| formula | space group | method | remark | enthalpy of formation [eV/atom] |
|---|---|---|---|---|
| AlCuF₆ | R-3 | r2SCAN | - | -2.7 |
| NaCu2SbS4 | I-42m | PET-MAD-S 1.6 (machine-learned potential) | - | -0.5 |
| VMnIr₂ | P4/mmm | r2SCAN | doubtful | -0.5 |
| In₄Al₃Sb₂As₅ | R3m | MS1 | doubtful: it includes the strain energy of another functional's geometry | -0.3 |
| NbMoCo₁₀ | R-3 | PBEsol | - | 0.0 |
| InGa₃PNAs₂ | Pmm2 | PBEsol | - | -0.1 |
| AuInSn | C2/m | PET-OMat-S (machine-learned potential) | - | -0.1 |
| SrNiPb₃ | I4mm | r²SCAN-L | doubtful: it includes the strain energy of another functional's geometry | -0.2 |
| Ca2Pd2GaSn3 | Cm | LDA | doubtful: it includes the strain energy of another functional's geometry | -0.7 |
| Ag₇Cu | R-3m | PBEsol | - | 0.0 |
| Rb2K2AgAuP2 | Pm | PET-MAD-S 1.6 (machine-learned potential) | - | -0.5 |
| Rh₃Zn₂In | P4/mmm | LDA | - | -0.4 |
| Pd4Cd3 | R-3 | r2SCAN | - | -0.4 |
| BaMgBiF | P4/nmm | PBEsol | - | -1.9 |
| Nb₃WSeTe₇ | R3m | vdW-DF-cx | doubtful: it includes the strain energy of another functional's geometry | -0.3 |
| In₂AlPSb₂ | F222 | r2SCAN | doubtful: it includes the strain energy of another functional's geometry | 0.1 |
| NbGeW₂Si₂ | Amm2 | r²SCAN+SOC | doubtful: it includes the strain energy of another functional's geometry | 0.2 |
| Ir₂Ni₂GeSi | P4mm | r²SCAN-L | - | -0.3 |
| ZnAl2B6 | P6/mmm | HSE06 | - | 0.0 |
| PtZrMoSe₆ | P3m1 | rVV10 | - | -0.6 |
| Cd3Sn4S3Se4 | R3m | PBEsol | - | -0.5 |
| WMoRuNi | Pmm2 | LDA | doubtful: it includes the strain energy of another functional's geometry | 0.0 |
| CrPSe₃ | C2/m | r2SCAN | doubtful: it includes the strain energy of another functional's geometry | -0.4 |
| MgInSnPb | P4mm | r2SCAN | - | 0.0 |